First-principles data

Within SevenNet-l3i5 (machine-learned potential), the v$_\text{N}^{×}$ defect in cubic InN (32-atom cell, N-rich growth conditions) is found to have a formation energy of 1.80 eV.